Simulation summary

When tetragonal Zn2SnSiAs4 [I-42m] is calculated with r²SCAN+rVV10, the decomposition energy (negative if stable) is 13 meV per atom.
When monoclinic KFeS2 [P2_1/c] is calculated with DFT-r2SCAN, the decomposition energy (negative if stable) is 16 meV per atom.
We ran DFT-r2SCAN on orthorhombic Nb2N [Pnnm] and found that its decomposition energy (negative if stable) is 37 meV per atom and its electronic density of states at the Fermi level N(E_F) is 0.45 per eV per atom.
When trigonal ScZr4B4C3 [P-3m1] is calculated with DFT-r2SCAN, the decomposition energy (negative if stable) is 42 meV per atom, the cohesive energy of the solid is 7.16 eV per atom and the electronic density of states at the Fermi level N(E_F) is 0.16 per eV per atom.
We ran DFT-r2SCAN on monoclinic Sc4Zr2Si6O19N2 [C2/m] and found that its decomposition energy (negative if stable) is 51 meV per atom.
We ran DFT-r2SCAN on orthorhombic SrMg(TeO3)2 [Pnma] and found that its decomposition energy (negative if stable) is 17 meV per atom.
When tetragonal ordered Mg0.875Zn0.125O [P4/mmm] is calculated with DFT-r2SCAN, the decomposition energy (negative if stable) is 12 meV per atom.
We ran DFT-r2SCAN on rhombohedral V3Os5CuGe [R3m] (remark: with spin-orbit coupling) and found that its decomposition energy (negative if stable) is 54 meV per atom.
When rhombohedral NaMgPdAgBiSb [R3m] is calculated with r²SCAN+rVV10 (remark: with spin-orbit coupling), the decomposition energy (negative if stable) is 131 meV per atom.
We ran r²SCAN+rVV10 on monoclinic (NO2)B2F7 [C2/c] and found that its decomposition energy (negative if stable) is -1 meV per atom.
We ran r²SCAN+rVV10 on tetragonal Cs3Bi2Sb5 [P4_1] (remark: with spin-orbit coupling) and found that its decomposition energy (negative if stable) is 45 meV per atom.
When BaIr2P2 [P3221] is calculated with DFT-r2SCAN (remark: with spin-orbit coupling), the decomposition energy (negative if stable) is 32 meV per atom.
When tetragonal ordered Mg0.5Hg0.5In [P4/mmm] is calculated with r²SCAN+rVV10 (remark: with spin-orbit coupling), the decomposition energy (negative if stable) is 75 meV per atom.
When tetragonal Cd3MnO4 [I4/mmm] is calculated with r²SCAN+U, the decomposition energy (negative if stable) is 22 meV per atom.
When orthorhombic Mg6NbO8 [Pmma] is calculated with DFT-r2SCAN, the decomposition energy (negative if stable) is 53 meV per atom.
When Bi6CdTe4 [P3m1] is calculated with r²SCAN+rVV10 (remark: with spin-orbit coupling), the decomposition energy (negative if stable) is 33 meV per atom.
When Cs2Te2S [Pnma] is calculated with r²SCAN+rVV10, the decomposition energy (negative if stable) is 15 meV per atom.
We ran DFT-r2SCAN on monoclinic Cd3Ga2Si2As2P2S4 [Pc] and found that its decomposition energy (negative if stable) is 23 meV per atom.
When hexagonal W2Si3As3S4 [P-6] is calculated with r²SCAN+D4, the decomposition energy (negative if stable) is 23 meV per atom.
When trigonal InTaWAsSe2 [P3m1] is calculated with r²SCAN+rVV10 (remark: with spin-orbit coupling), the decomposition energy (negative if stable) is 132 meV per atom.
When monoclinic Sc4Ga4Ti7GeNb4Sb4O48 [Cm] is calculated with DFT-r2SCAN, the decomposition energy (negative if stable) is 28 meV per atom and the cohesive energy of the solid is 6.02 eV per atom.
When trigonal CdZnSeS [P3m1] is calculated with r²SCAN+rVV10, the decomposition energy (negative if stable) is 40 meV per atom.
When monoclinic AuSbTe [C2/c] is calculated with r²SCAN+rVV10, the decomposition energy (negative if stable) is -37 meV per atom.
When cubic Au3Ge2Si3P6 [I-43m] is calculated with DFT-r2SCAN, the decomposition energy (negative if stable) is 35 meV per atom.
When Li2Ti3Fe2Co2Ge3 [Imm2] is calculated with r²SCAN+rVV10, the decomposition energy (negative if stable) is 99 meV per atom.
We ran DFT-r2SCAN on monoclinic YScTe2Se2 [P2_1/c] and found that its decomposition energy (negative if stable) is 79 meV per atom.
When Ba3Be4Si4B4O21 [Pmn21] is calculated with DFT-r2SCAN, the decomposition energy (negative if stable) is 22 meV per atom.
We ran r²SCAN+rVV10 on orthorhombic ordered GaSb0.5As0.5 [Pmn2_1] and found that its decomposition energy (negative if stable) is 22 meV per atom.
We ran r²SCAN+U on Bi2FeGaO6 [Pc] and found that its decomposition energy (negative if stable) is 30 meV per atom.
When rhombohedral ZrTaN3 [R-3] is calculated with HSE06+D3, the decomposition energy (negative if stable) is 64 meV per atom.
When monoclinic MnBeB3 [P2_1/m] is calculated with DFT-r2SCAN, the decomposition energy (negative if stable) is 122 meV per atom and the electronic density of states at the Fermi level N(E_F) is 0.11 per eV per atom.
We ran r²SCAN+U on orthorhombic Tl4TiSnO6 [Pmn2_1] (remark: with spin-orbit coupling) and found that its decomposition energy (negative if stable) is 41 meV per atom.